Computed values

r2SCAN+D3(BJ)-ATM predicts that BaTiO3 (space group R-3) (on the lattice of BaZrO3) has a static dielectric constant of 30.4. In the lab, unstrained BaTiO3 (P4mm) shows a static permittivity of 1200 (at 1 MHz). HSE06+D3(BJ) predicts that CuI (space group C2/m) has a calculated smallest direct gap of 3.059 eV. Experiment gives CuI (F-43m) a band gap of 3.0 eV. HSE06 hybrid DFT gives ScCu4Zn (space group F-43m, no. 216) a volume of 14.0 Å³ per atom. r2SCAN meta-GGA predicts that calcium metavanadate (CaV2O6) (space group C2/m, no. 12) has a volume of 14.2 Å³ per atom. rVV10 gives Zr2PtS4Se2 (space group C2/m, no. 12) a formation energy of -1.17 eV per atom. PET-OMAD-S (machine-learned potential) gives Heusler TiPd2In a shear modulus (Hill average) of 29.73 GPa, a Young's modulus (Hill average) of 83.70 GPa, an elastic constant C11 of 161.9 GPa, an elastic constant C12 of 145.7 GPa, an elastic constant C44 of 65.25 GPa and a Poisson's ratio (Hill average) of 0.408. DFT (PBEsol) gives KSbO2 (space group C2/c, no. 15) a calculated smallest direct gap of 1.806 eV. r2SCAN meta-GGA predicts that ScSbSe (space group P4/nmm, no. 129) (uniaxial [001] strain of +1.5%) (remark: without LO-TO splitting) has a highest zone-center phonon of 244 cm⁻¹. MACE-MPA-0 (machine-learned potential) predicts that Ga3AlPSb3 (space group R3m, no. 160) has a bulk modulus of 53 GPa. DFT (PBEsol) gives RbZnSbI6 (space group P312, no. 149) a lowest optical phonon at the zone centre (negative if imaginary) of 20.62 cm⁻¹, a mean electronic relative permittivity of 4.801, a long-wavelength refractive index (mean over directions) of 2.191 and a birefringence (extraordinary less ordinary index) of -0.442. DFT (PBEsol) gives LaCuSb (space group P63/mmc, no. 194) an elastic Debye temperature of 288.9 K. r2SCAN meta-GGA predicts that ReNbB2 (space group Amm2, no. 38) has a formation energy of -0.51 eV per atom. r2SCAN+D4 predicts that h-magnesium oxide (at 4 GPa) has a calculated smallest direct gap of 4.298 eV. When MgO (Fm-3m) at ambient pressure is measured, the band gap is 7.7 eV (approximate). PET-MAD-S 1.6 (machine-learned potential) predicts that TaTiPd2Cu2Al2 (space group P-4m2, no. 115) has a formation energy of -0.44 eV per atom. PBEsol+U predicts that CuMn2InTe4 (space group I-42m, no. 121) has an electron effective mass of 0.16 electron masses. r2SCAN meta-GGA predicts that KClF6 (space group R-3, no. 148) has a lattice constant c of 7.106 Å, a density of 2.785 g/cm³ and a mean distance to the nearest neighbour of 1.931 Å.